DFT results

SiH2I_ads → SiHI_ads + H_ads on silicon-terminated tetragonal WSi2(112); rev-vdW-DF2 (remark: not checked against measurements); reaction energy with each species adsorbed separately: -0.46 eV
the reaction Cu(hfac)(cod)* + O* → Cu(CF3C(O)CC(CF3)O)(cod)* + OH* on Cu(111), cod: 1,5-cyclooctadiene, hfac: hexafluoroacetylacetonate; r²SCAN+rVV10//rev-vdW-DF2 (remark: this method puts whole depositions too far uphill); reaction energy with each species adsorbed separately: -0.53 eV
H-covered In0.5Ga0.5P(001)-2×2, reaction H(g) + H* → H2(g) (abstraction by a radical) at a surface P atom, one H on each dimer, 1.28 nm² cell; rev-vdW-DF2//r²SCAN+rVV10 (remark: not checked against measurements; one random arrangement of the alloy); reaction energy from separated reactants to separated products: -1.49 eV
the reaction MoH2(Cp)* → MoH(Cp)* + H* on Mo/N-terminated β-Mo2N(001); RPBE//rev-vdW-DF2 (remark: this method puts whole depositions too far uphill); reaction energy with each species adsorbed separately: 0.27 eV
the reaction BH2F* → BH2* + F* on Mo(110); r²SCAN+rVV10//rev-vdW-DF2 (remark: not checked against measurements); reaction energy with each species adsorbed separately: -0.41 eV
OH-terminated amorphous Al2O3 (7.2 OH nm⁻²), reaction O-H* + HfCl4 → O-HfCl3* + HCl, 1.11 nm² supercell; ωB97M-V//r²SCAN+rVV10 (remark: not checked against measurements; one patch of a glass that a learned potential made; other bonds change too; the slab has a lower form); ΔE, separated reactants → adsorbed products: -1.92 eV; reaction energy from the separated reactants to the separated products: -1.66 eV; energy cost of desorbing the volatile by-product: 0.26 eV
amorphous SiO2 with 4.1 OH per nm², reaction [C4H10O3P]* + Ru(dmbd)(CO)3 → [C4H10O3P]Ru(dmbd)(CO)2* + CO (Ru(dmbd)(CO)3 = tricarbonyl(2,3-dimethylbutadiene)ruthenium) at a full inhibitor layer of butylphosphonic acid (bound by BuPO3H2 + OH* → PC4H10O3* + H2O; 3.4 per nm²), 1.45 nm² cell; ωB97M-V//r²SCAN+rVV10 (remark: not checked against measurements; one patch of a glass that a learned potential made; the slab has a lower form); ΔE, separated reactants → adsorbed products: 0.23 eV; reaction energy from the separated reactants to the separated products: 0.39 eV
otherwise clean Si(001)-2×1, strained by −1.5% in its plane, reaction H* + H* → H2(g) (recombinative desorption) at neighbouring atoms of two dimers in one row (Si-H and Si-H), 2.29 nm² cell; HSE06-D3(BJ)//r²SCAN+rVV10 (remark: not checked against measurements; a state with two lone dangling bonds may have a lower, spin-polarized form); energy of reaction to the separated products: 1.79 eV; reaction energy, final state = products on the surface before desorption: 1.69 eV; energy needed to release the adsorbed product into the gas phase: 0.11 eV
CH2C(CH2)CO* dissociation into CH2CCH2* and CO* on Ru(10-11); optB88-vdW//rev-vdW-DF2 (remark: not checked against measurements); reaction energy with each species adsorbed separately: -0.55 eV
clean (100)-oriented TiN surface, reaction tBuCOOH → O2CtBu* + H* (by O-H scission, with the H going to the surface's N; tBuCOOH = pivalic acid), 1.16 nm² supercell; optB88-vdW//r²SCAN+rVV10 (remark: not checked against measurements); ΔE, separated reactants → adsorbed products: -1.86 eV
bare W(110), reaction Si(nPr)Cl3 → SiC3H7Cl* + Cl* + Cl* (in which further bonds part too; Si(nPr)Cl3 = trichloro(propyl)silane), 1.13 nm² cell; r²SCAN+rVV10 (remark: not checked against measurements; other bonds change too); reaction energy with the products still adsorbed and the surface annealed, referenced to the separated reactants: -4.01 eV
surface dissociation step CHCHNH* + * → CHCHN* + H* on Al/Ni-terminated NiAl(110); rev-vdW-DF2 (remark: not checked against measurements); reaction energy with each species adsorbed separately: 0.20 eV
Mo native oxide, modeled as a-MoO3 with 4.1 OH/nm², reaction OH* + AcOH → OAc* + H2O (AcOH = acetic acid), 1.46 nm² supercell; optB88-vdW//r²SCAN+rVV10 (remark: not checked against measurements; one patch of a glass that a learned potential made); ΔE, separated reactants → adsorbed products: -0.58 eV; reaction energy from the separated reactants to the separated products: -0.05 eV; energy cost of desorbing the volatile by-product: 0.53 eV
elementary reaction Rh(acac)3(ads) → Rh(acac)2(ads) + acac(ads) on the Rh(211) surface, acac: acetylacetonate; optB88-vdW//rev-vdW-DF2 (remark: this method puts whole depositions too far uphill); reaction energy with each species adsorbed separately: -2.05 eV
HCN(a) → CN(a) + H(a) on the Si-terminated (10-12) face of NbSi2; r²SCAN+rVV10//rev-vdW-DF2 (remark: not checked against measurements); reaction energy with each species adsorbed separately: 0.40 eV
OSiO* dissociation to SiO* + O* on the (110) face of the γ phase of TiAl, Al-terminated; RPBE//rev-vdW-DF2 (remark: not checked against measurements); reaction energy with each species adsorbed separately: -0.36 eV
OH-terminated amorphous Ta2O5 (4.7 OH nm⁻²), reaction Si(nPr)(OMe)3 → Si(nPr)(OMe)2* + OMe* (Si(nPr)(OMe)3 = trimethoxy(propyl)silane), 1.27 nm² supercell; rev-vdW-DF2//r²SCAN+rVV10 (remark: not checked against measurements; one patch of a glass that a learned potential made; the slab has a lower form); reaction energy with the products still adsorbed and the surface annealed, referenced to the separated reactants: -1.33 eV
CCCCC* → CCC* + C2* on Si-terminated NiSi2(111); RPBE//rev-vdW-DF2 (remark: not checked against measurements); reaction energy with each species adsorbed separately: 0.50 eV
dissociation of adsorbed SiICH3 into SiCH3* and I* on Si-terminated C54 TiSi2(111); optB88-vdW//rev-vdW-DF2 (remark: not checked against measurements); reaction energy with each species adsorbed separately: -0.04 eV
cleavage of hydrogen from surface-bound AlHI2, with AlI2 and H both staying adsorbed, on θ-CuAl2(001) terminated by aluminum; optB88-vdW//rev-vdW-DF2 (remark: this method puts whole depositions too far uphill); reaction energy with each species adsorbed separately: -0.02 eV
amorphous SiBCN with 8% H (modelled as Si28B24N54C8H10), reaction B-C + H2O → B-OH + H-C of one molecule with one B-C bond, at one 1.55 Å bond picked as typical, with the attacked B bonded to 2 N and 1 C, and the leaving C to 2 B and 2 Si at angles of 99°, 111° and 118° to the bond; r²SCAN+rVV10 (remark: this method missed its lab check on reaction energies; the glass is a bond-switching model; this glass's gap and easiest reactions may be those of defects); overall reaction energy from the free gas molecule and guest-free glass to the product (negative if downhill): -0.21 eV
Ir(111) clean surface, reaction C5H5* + H* → CpH (ligand's removal by adsorbed hydrogen; following CpH → C5H5* + H*), 1.02 nm² surface cell; RPBE//r²SCAN+rVV10 (remark: not checked against measurements); energy of reaction to the separated products: 0.89 eV; reaction energy, final state = products on the surface before desorption: 0.44 eV; energy needed to release the adsorbed product into the gas phase: 0.45 eV
MoSi2(10-11) surface reaction SiBr2N(CH3)2* → SiBrN(CH3)2* + Br* (hexagonal crystal structure, Si-terminated slab); optB88-vdW//rev-vdW-DF2 (remark: not checked against measurements; the surface itself rearranges); reaction energy with each species adsorbed separately: -0.69 eV
the reaction Ru(chd)* → Ru(cyclo[CH2CHCHCHCHCH])* + H* on Ru/Si-terminated CsCl-type RuSi(110), chd: 1,3-cyclohexadiene; r²SCAN+rVV10//rev-vdW-DF2 (remark: this method puts whole depositions too far uphill); reaction energy with each species adsorbed separately: 0.08 eV
hydroxylated (-111) surface of monoclinic ZrO2, with 4.5 bridging OH groups per nm², reaction C2H3O2* + H2O → AcOH + OH* at a full inhibitor layer of acetic acid (bound by AcOH + OH* → C2H3O2* + H2O; 4.5 per nm²), 1.33 nm² supercell; HSE06-D3(BJ)//r²SCAN+rVV10 (remark: r2SCAN+rVV10 missed its lab check on layers' densities and losses); ΔE, separated reactants → adsorbed products: 0.15 eV; reaction energy from the separated reactants to the separated products: 1.10 eV; energy cost of desorbing the volatile by-product: 0.95 eV
OH-terminated amorphous HfO2 (6.7 OH nm⁻²), reaction SiMe2(tBu)(NMe2) → SiMe2(tBu)* + NMe2* (with further changes of bonds; SiMe2(tBu)(NMe2) = (tert-butyl)(dimethylamino)dimethylsilane), 1.19 nm² supercell; rev-vdW-DF2//r²SCAN+rVV10 (remark: not checked against measurements; one patch of a glass that a learned potential made; other bonds change too); ΔE, separated reactants → adsorbed products: -2.08 eV
Al(CH3CH(CH2)CH3)(Me-amd)(ads) → Al(CH3CH(CH2)CH3)(ads) + Me-amd(ads) on RhAl(110) (Al/Rh termination), Me-amd: N,N'-dimethylacetamidinate; optB88-vdW//rev-vdW-DF2 (remark: this method puts whole depositions too far uphill); reaction energy with each species adsorbed separately: 0.37 eV
elementary step *AlF + *H → *Al + *HF on the Al-terminated (100) surface of RuAl; RPBE//rev-vdW-DF2 (remark: this method puts whole depositions too far uphill); reaction energy with each species adsorbed separately: 1.74 eV
bare amorphous InGaZnO4, reaction Ta(NMe2)5 → Ta(NMe2)4* + NMe2* (dissociative adsorption), 1.16 nm² surface cell; RPBE//r²SCAN+rVV10 (remark: not checked against measurements; one patch of a glass that a learned potential made; other bonds change too); reaction energy relative to the separated reactants: -0.74 eV
reaction CoCl2* + Si* → CoCl* + SiCl* on Co/Si-terminated CoSi(100); rev-vdW-DF2 (remark: this method puts whole depositions too far uphill); reaction energy with each species adsorbed separately: 0.44 eV
CH3CH2C* dissociation to CH3CHC* + H* at the (0001) surface of cobalt; RPBE//rev-vdW-DF2 (remark: not checked against measurements); reaction energy with each species adsorbed separately: 0.24 eV